Computed values

We ran r²SCAN (Freysoldt) on Sr–VO pair (threefold O site) in HfO2 at Δμ(O) = −3 eV and found that its first-electron trap depth is 1.34 eV, its effective correlation energy U_eff is 0.996 eV and its E_binding is 1.87 eV.